DFT results

Formula & Symmetry & System & Functional & Remark & Result \\
\hline
Ta$_2$AlC & #194 & Au replacing Ta & r²SCAN & not checked against measurements & defect formation energy of dissolved Au, chemical potentials fixed by bulk Au and bulk Ta 2.80 eV \\
Ti$_5$Si$_3$ (pentatitanium trisilicide) & #193 & Rh replacing Si, rich limits set by the pure elements or spontaneous vacancies, ignoring other compounds & r²SCAN & not checked against measurements & defect formation energy of dissolved Rh, Ti-rich chemical potentials, bulk Rh reference -0.96 eV; defect formation energy of dissolved Rh, Si-rich chemical potentials, bulk Rh reference 1.22 eV \\
Pd$_2$Si (dipalladium silicide) & #189 & Sn at an interstitial site & PBEsol on r2SCAN geometries & not checked against measurements; a lower, disordered structure isn't counted & dissolution energy of Sn, referenced to bulk Sn 0.74 eV \\
Ta2C & P-3m1 & Hf on Ta's site & PBEsol on r2SCAN geometries & not checked against measurements & defect formation energy of dissolved Hf, chemical potentials fixed by bulk Hf and bulk Ta 0.05 eV \\
Hf interstitial in a-TaB$_2$ & - & relaxed from the largest voids, mean over sites & RPBE on r2SCAN geometries & not checked against measurements; a learned potential made the glass; the glass settled further at some sites & heat of solution relative to bulk Hf -0.37 eV \\
NbB$_2$ (niobium diboride) & #191 & Ir replacing Nb & RPBE on r2SCAN geometries & not checked against measurements & defect formation energy of dissolved Ir, chemical potentials fixed by bulk Ir and bulk Nb 3.36 eV \\
Ta$_4$N$_5$ & #87 & Sb at an interstitial site & optB86b-vdW on r2SCAN geometries & not checked against measurements; a lower, disordered structure isn't counted; a lower resting form isn't counted; it pushes an atom of Ta off its site & dissolution energy of Sb, referenced to bulk Sb 6.78 eV \\
V2AlC & P63/mmc & Pd on Al's site & optB86b-vdW on r2SCAN geometries & not checked against measurements & defect formation energy of dissolved Pd, chemical potentials fixed by bulk Pd and bulk Al 0.19 eV \\
TiN (titanium(III) nitride) & #225 & Ga replacing N, rich limits set by the pure elements or spontaneous vacancies, ignoring other compounds & r²SCAN & not checked against measurements & defect formation energy of dissolved Ga, Ti-rich chemical potentials, bulk Ga reference 4.64 eV; defect formation energy of dissolved Ga, N-rich chemical potentials, bulk Ga reference 6.85 eV \\
Ta$_2$N (tantalum heminitride) & #162 & Be replacing Ta & optB86b-vdW on r2SCAN geometries & not checked against measurements & defect formation energy of dissolved Be, chemical potentials fixed by bulk Be and bulk Ta 2.25 eV \\
extra Sr atom in amorphous sp²-bonded BN & - & charge +2, Fermi level at mid-gap, mean over cells' lowest sites & DD-PBE0 on r2SCAN geometries & not checked against measurements; the glass is a bond-switching model; the glass settled further in some cells & solution energy relative to an isolated Sr atom -4.30 eV \\
NbAl$_3$ (niobium trialuminide) & #139 & Cd replacing Al, the lowest of the inequivalent sites & PBEsol on r2SCAN geometries & not checked against measurements & defect formation energy of dissolved Cd, chemical potentials fixed by bulk Cd and bulk Al 1.04 eV \\
MoSi$_2$ (moly disilicide) & #139 & Ir replacing Si, rich limits set by the pure elements or spontaneous vacancies, ignoring other compounds & RPBE on r2SCAN geometries & not checked against measurements; may not be converged with the cell's size & defect formation energy of dissolved Ir, Mo-rich chemical potentials, bulk Ir reference 2.15 eV; defect formation energy of dissolved Ir, Si-rich chemical potentials, bulk Ir reference 2.84 eV \\
La interstitial in a-Y$_2$Si$_2$O$_7$ & - & charge +1, Fermi level at mid-gap, mean over cells' lowest sites & DD-PBE0 on r2SCAN geometries & not checked against measurements; a learned potential made the glass & solution energy relative to an isolated La atom -6.64 eV \\
Ir interstitial in a-Na$_2$Si$_2$O$_5$ & - & charge 0, mean over cells' lowest sites & PBEsol on r2SCAN geometries & not checked against measurements; a learned potential made the glass & heat of solution relative to bulk Ir 4.28 eV; solution energy relative to an isolated Ir atom -4.10 eV \\
an extra Ge atom in amorphous ZrO2 & - & charge +4, Fermi level at mid-gap, mean over cells' lowest sites & r2SCAN+rVV10 on r2SCAN geometries & not checked against measurements; a learned potential made the glass & heat of solution relative to bulk Ge -0.45 eV; solution energy relative to an isolated Ge atom -4.51 eV \\
Ti$_3$SiC$_2$ (titanium carbosilicide) & #194 & Fe replacing C & PBEsol on r2SCAN geometries & not checked against measurements & defect formation energy of dissolved Fe, carbon chemical potential from diamond, Fe from its bulk 4.74 eV \\
Hf & P63/mmc & F trapped at a vacancy, F next to 3 Hf, including the vacancy's formation, F taken from F2 gas & r²SCAN & not checked against measurements & solution energy without ZPE correction -2.10 eV; heat of solution with zero-point correction -2.08 eV \\
RuTi & #221 & V_Ru–N complex, N next to 1 Ru and 4 Ti, including the vacancy's formation, N taken from NH3 with release of H2, removed Ru referred to the pure element & r²SCAN & not checked against measurements & solution energy without ZPE correction 1.93 eV; heat of solution with zero-point correction 1.52 eV \\
CuAl2 & I4/mcm & Nb on Al's site & PBEsol on r2SCAN geometries & not checked against measurements & defect formation energy of dissolved Nb, chemical potentials fixed by bulk Nb and bulk Al 0.32 eV \\
a-Ga$_2$O$_3$ & - & one Ne atom, at one cell's lowest site, centred 2.24 Å from the nearest atom of the undisturbed glass, closest contact Ne to O 2.43 Å & PBE0-D3(BJ) on r2SCAN+rVV10 geometries & not checked against measurements; a learned potential made the glass & solution energy (relative to the free gas, negative if bound) 0.43 eV \\
OsAl & #221 & Au replacing Al, rich limits set by the pure elements or spontaneous vacancies, ignoring other compounds & r²SCAN & not checked against measurements & defect formation energy of dissolved Au, Os-rich chemical potentials, bulk Au reference 2.23 eV; defect formation energy of dissolved Au, Al-rich chemical potentials, bulk Au reference 3.11 eV \\
MoN (molybdenum mononitride) & #62 & V_Mo–S complex, S next to 5 Mo and 4 N, host N displaced off the lattice sites, including the vacancy's formation, S taken from S2 gas, removed Mo referred to the pure element & r2SCAN+rVV10 on rescaled r2SCAN geometries & not checked against measurements; the defect's cell may have distorted, which slightly raises its energy & solution energy without ZPE correction 3.06 eV; ΔE$_{sol}$ (with r2SCAN ZPE correction) 3.11 eV \\
PtAl$_2$ (platinum dialuminide) & #225 & Sb replacing Al & RPBE on r2SCAN geometries & not checked against measurements & defect formation energy of dissolved Sb, chemical potentials fixed by bulk Sb and bulk Al 1.00 eV \\